## MgCd3Se2Te2 (space group Amm2), bismuth-on-selenium substitution (BiSe), 1-in-8 replacement
TASK results
total spin magnetic moment of the cell: 1 μ_B
largest single-site spin moment (m_max): 0.338 μ_B

## ScRuNiZn (space group F-43m), lanthanum-on-scandium substitution (LaSc), 1-in-8 replacement
DFT-PBEsol results
electronic DOS in a window of about ±0.4 eV centered on the Fermi energy: 0.622 states/eV per atom

## Pd6AuIn8 (space group R-3), (0001) surface, 11.0 Å film
DFT-PBEsol results
surface energy σ: 0.96 J/m²

## FrKCl2 (space group R-3m), neutral lithium interstitial defect (Li_{i}), 28-atom cell, μi = μi(pure element)
DFT-PBEsol results
energy of formation: 1.43 eV

## SrCaAl2O5 (space group Cm)
N12 results
remark: doubtful: it includes the strain energy of another functional's geometry
ΔEf: -2.93 eV/atom

## WPO5 (space group C2/c), sulfur-on-oxygen substitution (SO) (site 1 of 3), 1-in-20 replacement
HSE12 results
remark: doubtful: the average over energy may be far from the value at the Fermi level itself, and can even change the other way
electronic DOS in a window of about ±0.4 eV centered on the Fermi energy: 0.113 states/eV per atom

## AgCl (space group R3m), (11-20) surface, 4.2 Å film
HISS results
remark: doubtful: it includes the strain energy of another functional's geometry
surface energy σ: 0.13 J/m²

## MnCo3Ga4(110) surface (space group P4/mmm), 3.9 Å thin film
PBEsol+SOC results
computed energy gap: 0.00 eV

## In6GaAlN8 (space group Cm), neutral indium vacancy (VIn) (site 6 of 6), 32-atom cell, μi = μi(pure element)
DFT (r2SCAN) results
energy of formation: 6.35 eV

## ZrNiCu4 (space group F-43m), neutral Zr vacancy, 24-atom cell, from the pure elements
DFT (r2SCAN) results
energy of formation: 3.98 eV

## CaCoGa4 (space group P21/m), neutral calcium vacancy (VCa), 24-atom cell, μi = μi(pure element)
PET-OMAD-S (machine-learned potential) results
energy of formation: 2.82 eV

## CaCu2As2 (space group Cmme), zinc-on-copper substitution (ZnCu) (5-fold site), 1-in-12 replacement
MACE-MPA-0 (machine-learned potential) results
energy of substitution: 0.13 eV

## Ga3Al2N4P (space group Cm), neutral gallium vacancy (VGa) (site 3 of 3), cell size N_atoms = 30
DFT-PBEsol results
total spin magnetic moment of the cell: 0.999 μ_B

## Ca3Mn2O7 (space group Cmc21), Cr substituting for Mn, 1 in 8
DFT (r2SCAN) results
remark: not the ground state
cell parameter a: 19.30 Å
b-axis lattice constant: 5.245 Å
c-axis lattice parameter: 5.257 Å
mean dopant-site bond length (CN = 6): 1.904 Å
volume change per atom: 0.225 %

## BaPbRhGe2 (space group Fmm2)
DFT-PBEsol results
electronic DOS in a window of about ±0.4 eV centered on the Fermi energy: 0.425 states/eV per atom
Hill shear modulus: 35.81 GPa
Hill-averaged Young's modulus: 93.28 GPa
isotropic Poisson ratio (VRH): 0.302
longitudinal wave speed cL in a polycrystal: 3.853 km/s
polycrystalline shear wave velocity: 2.051 km/s

## Pd4Cu5 (space group Immm)
hybrid DFT (HSE06) results
remark: doubtful: it includes the strain energy of another functional's geometry
ΔEf: -0.16 eV/atom

## MgGe2I6 (space group C2/m), freestanding sheet, 1L nanosheet
MS0 results
electron affinity (EA): 3.32 eV

## SnGeSi4N8 (space group I-4)
hybrid DFT (HSE06) results
computed max. energy gap near EF: 4.181 eV
computed occupied-unoccupied gap: 4.181 eV

## dihafnium silicide (space group I4/mcm), copper-on-hafnium substitution (CuHf), 25% Cu doping
N12 results
electronic DOS in a window of about ±0.4 eV centered on the Fermi energy: 0.692 states/eV per atom

## Ru2CoNi (space group Pmmm)
AM05 results
electronic DOS in a window of about ±0.4 eV centered on the Fermi energy: 1.380 states/eV per atom
spin polarization near EF: -3.86 %
largest single-site spin moment (m_max): 0.824 μ_B

## MoBiF6 (space group R-3), lead-on-bismuth substitution (PbBi), 1-in-4 replacement
hybrid DFT (HSE06) results
computed max. energy gap near EF: 2.588 eV
computed occupied-unoccupied gap: 0.000 eV
total spin magnetic moment of the cell: 11 μ_B
largest single-site spin moment (m_max): 2.621 μ_B

## SrTeF6 (space group C2/m)
DFT-PBEsol results
computed energy gap: 4.39 eV

## Ag3NbSe2Te2 (space group Cmm2), neutral silver-on-niobium antisite defect (AgNb), cell size N_atoms = 32
HISS results
remark: doubtful: the moment doesn't fit the electron count, so bands are partly filled on this k-mesh
computed max. energy gap near EF: 1.054 eV
computed occupied-unoccupied gap: 0.000 eV
total spin magnetic moment of the cell: 3.75 μ_B
largest single-site spin moment (m_max): 0.496 μ_B

## Pt7PdGe3Si5 (space group Pm), neutral germanium vacancy (VGe) (next to 2 Ge, 2 Pd and 4 Pt), 32-atom cell, μi = μi(pure element)
DFT (r2SCAN) results
energy of formation: 0.49 eV